Simulation summary

We ran rev-vdW-DF2 on NbSn$_3$Se$_8$ (P$\bar{3}$m1, No. 164) and found that its density is 5.951 g/cm³, its mean distance to the nearest neighbour is 2.707 Å, its lattice constant a is 3.768 Å, its lattice constant c is 24.52 Å and its mean distance from the Nb site to its 6 nearest neighbours is 2.668 Å.
We ran r²SCAN on Mo$_2$P$_3$ (C2/m, No. 12) and found that its density is 6.093 g/cm³, its mean distance to the nearest neighbour is 2.378 Å, its lattice constant a is 12.78 Å, its lattice constant b is 3.181 Å, its lattice constant c is 9.296 Å and its β of the conventional cell is 124.8 °.
We ran PBEsol on MnPtNi$_4$ (C2/m, No. 12) and found that its density is 11.64 g/cm³, its mean distance to the nearest neighbour is 2.498 Å, its lattice constant a is 8.008 Å, its lattice constant b is 3.576 Å, its lattice constant c is 5.091 Å and its β of the conventional cell is 108.4 °.
When Hf3WN6 (Cmc21) is calculated with r²SCAN, the density is 11.00 g/cm³, the mean distance to the nearest neighbour is 1.972 Å, the lattice constant a is 8.508 Å, the lattice constant b is 10.81 Å, the lattice constant c is 5.274 Å and the mean distance from the Hf site to its 7 nearest neighbours is 2.276 Å.
When CsVCl$_6$ (C2/m, No. 12) is calculated with HSE06, the density is 2.452 g/cm³, the mean distance to the nearest neighbour is 2.427 Å, the lattice constant a is 10.86 Å, the lattice constant b is 7.388 Å, the lattice constant c is 8.173 Å and the β of the conventional cell is 125.0 °.
We ran r²SCAN on Au$_6$GeSO$_8$ (I4$_1$/amd, No. 141) and found that its density is 10.44 g/cm³, its mean distance to the nearest neighbour is 1.889 Å, its lattice constant a is 6.989 Å, its lattice constant c is 18.42 Å and its mean distance from the Au site to its first shell of neighbours is 2.409 Å.
When Mn3Mg3Se2Te4 (Cm) is calculated with PBEsol, the density is 4.245 g/cm³, the mean distance to the nearest neighbour is 2.617 Å, the lattice constant a is 16.14 Å, the lattice constant b is 4.408 Å, the lattice constant c is 10.32 Å and the β of the conventional cell is 105.2 °.
We ran PBEsol on Au$_5$Co (Cmmm, No. 65) (spins alternating (001) planes) and found that its density is 17.98 g/cm³ and its mean distance to the nearest neighbour is 2.783 Å.
When Cu$_{12}$In$_3$Sn (P4/mmm, No. 123) is calculated with r²SCAN, the density is 9.179 g/cm³, the mean distance to the nearest neighbour is 2.686 Å, the lattice constant a is 3.831 Å, the lattice constant c is 15.11 Å and the mean distance from the Cu site to its 12 nearest neighbours is 2.696 Å.
We ran r²SCAN on MnRu$_5$Sn$_6$ (C2/m, No. 12) and found that its density is 8.952 g/cm³, its mean distance to the nearest neighbour is 2.683 Å, its lattice constant a is 11.03 Å, its lattice constant b is 8.808 Å, its lattice constant c is 5.429 Å and its β of the conventional cell is 116.5 °.
When C14H12N2S4 (P-1) is calculated with r2SCAN+D3(BJ), the density is 1.601 g/cm³, the mean distance to the nearest neighbour is 1.199 Å, the lattice constant a is 4.388 Å, the lattice constant b is 8.928 Å, the lattice constant c is 9.302 Å and the mean distance from the S site to its first shell of neighbours is 1.695 Å.
We ran r²SCAN on La$_4$NbZrO$_{10}$ (Amm2, No. 38) and found that its density is 5.366 g/cm³, its mean distance to the nearest neighbour is 2.146 Å, its lattice constant a is 11.09 Å, its lattice constant b is 4.169 Å, its lattice constant c is 12.05 Å and its mean distance from the Nb site to its 6 nearest neighbours is 2.087 Å.
When BaCaBiBr (R-3m) is calculated with r²SCAN, the density is 4.858 g/cm³, the mean distance to the nearest neighbour is 3.240 Å, the lattice constant a is 5.305 Å, the lattice constant c is 39.24 Å and the mean distance from the Bi site to its 4 nearest neighbours is 3.224 Å.
We ran r²SCAN on SnNi$_3$ (I4/mmm, No. 139) and found that its density is 9.707 g/cm³, its mean distance to the nearest neighbour is 2.588 Å, its lattice constant a is 3.732 Å, its lattice constant c is 14.48 Å and its mean distance from the Sn site to its 12 nearest neighbours is 2.613 Å.
When Ta3Mo5 (R32) is calculated with r²SCAN, the density is 12.65 g/cm³, the mean distance to the nearest neighbour is 2.632 Å, the lattice constant a is 7.238 Å, the lattice constant c is 8.877 Å and the mean distance from the Mo site to its first shell of neighbours is 2.935 Å.
When WHf$_2$S$_4$Se$_2$ (P3m1, No. 156) is calculated with r2SCAN+D3(BJ), the density is 6.911 g/cm³, the mean distance to the nearest neighbour is 2.542 Å, the lattice constant a is 3.444 Å, the lattice constant c is 19.34 Å and the mean distance from the Hf site to its 6 nearest neighbours is 2.533 Å.